[r2SCAN with HSE06's shift] a-SiYCaON (32.1 at.% Si, 7.3 at.% Y, 3.4 at.% Ca, 14.3 at.% O and 42.9 at.% N) (remark: a learned potential made the glass): theoretical Tauc band gap = 4.19 eV, RI at 633 nm = 1.990
[r2SCAN with HSE06's shift] amorphous Ta60Zn40 oxide (remark: a learned potential made the glass): theoretical Tauc band gap = 4.73 eV, RI at 633 nm = 2.075
[r2SCAN with HSE06's shift] amorphous hafnium magnesium oxide (Mg/(Hf+Mg) = 0.5) (remark: a learned potential made the glass): theoretical Tauc band gap = 5.56 eV, RI at 633 nm = 1.929
[r2SCAN with HSE06's shift] a-Te-Se-Ge-Si (21 at.% Se, 11 at.% Ge and 5 at.% Si, balance Te) (remark: a learned potential made the glass; this method failed a lab check: Tauc gap, between like materials): theoretical Tauc band gap = 0.738 eV
[r2SCAN with HSE06's shift] amorphous Si54Ca25Ge14Zn7 oxide (remark: a learned potential made the glass): theoretical Tauc band gap = 5.37 eV, RI at 633 nm = 1.621
[r2SCAN with HSE06's shift] a-S-Te-Si (34 at.% Te and 30 at.% Si, balance S) (remark: a learned potential made the glass; this method failed a lab check: Tauc gap, between like materials): theoretical Tauc band gap = 1.46 eV
[r2SCAN with HSE06's shift] amorphous hafnium aluminum titanium oxide (Al/(Hf+Al+Ti) = 0.24, Ti/(Hf+Al+Ti) = 0.06) (remark: a learned potential made the glass): theoretical Tauc band gap = 4.69 eV, RI at 633 nm = 2.033
[r2SCAN with HSE06's shift] a-SiBON (34.4 at.% Si, 4.3 at.% B, 33.7 at.% O and 27.6 at.% N) (remark: a learned potential made the glass): theoretical Tauc band gap = 5.15 eV, RI at 633 nm = 1.741
[r2SCAN with HSE06's shift] a-Te-Se-Ge-Sb (14 at.% Se, 11 at.% Ge and 10 at.% Sb, balance Te) (remark: a learned potential made the glass; this method failed a lab check: Tauc gap, between like materials): theoretical Tauc band gap = 0.734 eV
[r2SCAN with HSE06's shift] amorphous zirconium niobium oxide (Nb/(Zr+Nb) = 0.28) (remark: a learned potential made the glass): theoretical Tauc band gap = 4.36 eV, RI at 633 nm = 2.240
[r2SCAN with HSE06's shift] a-Se-Si-As (31 at.% Si and 24 at.% As, balance Se) (remark: a learned potential made the glass; this method failed a lab check: Tauc gap, between like materials): theoretical Tauc band gap = 1.95 eV
[r2SCAN with HSE06's shift] amorphous silicon calcium aluminum oxide (Ca/(Si+Ca+Al) = 0.16, Al/(Si+Ca+Al) = 0.11) (remark: a learned potential made the glass): theoretical Tauc band gap = 6.93 eV, RI at 633 nm = 1.514
[r2SCAN with HSE06's shift] amorphous La69Zr20Nb11 oxide (remark: a learned potential made the glass): theoretical Tauc band gap = 4.73 eV, RI at 633 nm = 2.114
[r2SCAN with HSE06's shift] amorphous Ta32Ti7Te61 oxide (remark: a learned potential made the glass): theoretical Tauc band gap = 3.76 eV, RI at 633 nm = 2.149
[r2SCAN with HSE06's shift] a-Ge-Se-Sb (34 at.% Se and 22 at.% Sb, balance Ge) (remark: a learned potential made the glass; this method failed a lab check: Tauc gap, between like materials): theoretical Tauc band gap = 0.340 eV
[r2SCAN with HSE06's shift] amorphous silicon magnesium oxide (Mg/(Si+Mg) = 0.31) (remark: a learned potential made the glass): theoretical Tauc band gap = 6.11 eV, RI at 633 nm = 1.530
[r2SCAN with HSE06's shift] amorphous tantalum zirconium titanium oxide (Zr/(Ta+Zr+Ti) = 0.2, Ti/(Ta+Zr+Ti) = 0.08) (remark: a learned potential made the glass): theoretical Tauc band gap = 4.56 eV, RI at 633 nm = 2.145
[r2SCAN with HSE06's shift] amorphous Sn57Zn24Al11Ga8 oxide (remark: a learned potential made the glass): theoretical Tauc band gap = 2.36 eV, RI at 633 nm = 2.024
[r2SCAN with HSE06's shift] amorphous Si94Ca6 oxynitride with 52% N (remark: a learned potential made the glass): theoretical Tauc band gap = 5.11 eV, RI at 633 nm = 1.793
[r2SCAN with HSE06's shift] a-Se-Sb-Sn-Ge (22 at.% Sb, 15 at.% Sn and 13 at.% Ge, balance Se) (remark: a learned potential made the glass; this method failed a lab check: Tauc gap, between like materials): theoretical Tauc band gap = 0.624 eV
[r2SCAN with HSE06's shift] amorphous niobium titanium gallium oxide (Ti/(Nb+Ti+Ga) = 0.27, Ga/(Nb+Ti+Ga) = 0.15) (remark: a learned potential made the glass): theoretical Tauc band gap = 4.16 eV, RI at 633 nm = 2.180
[r2SCAN with HSE06's shift] amorphous Nb28W22Te50 oxide (remark: a learned potential made the glass): theoretical Tauc band gap = 3.56 eV, RI at 633 nm = 2.170
[r2SCAN with HSE06's shift] a-HfON (37.5 at.% Hf, 37.5 at.% O and 25 at.% N) (remark: a learned potential made the glass): theoretical Tauc band gap = 3.33 eV, RI at 633 nm = 2.427
[r2SCAN with HSE06's shift] amorphous Al35Si26Mg23B16 oxynitride with 47% N (remark: a learned potential made the glass): theoretical Tauc band gap = 4.72 eV, RI at 633 nm = 1.810